Simulation summary

| Compound | Symmetry | Method | Result |
|---|---|---|---|
| In3Al4P4As3 | R3m | MACE-MPA-0 (machine-learned potential) | heat of formation -0.38 eV/atom |
| InGa2BN4 | P3m1 | DFT-LDA | calculated bandgap energy 1.04 eV |
| In6N5P | P3m1 | DFT (PBEsol) | density of states within about 0.4 eV of the Fermi energy 0.073 states/eV per atom |
| Hf2ZrCP | R3m | r2SCAN meta-GGA | heat of formation -0.90 eV/atom |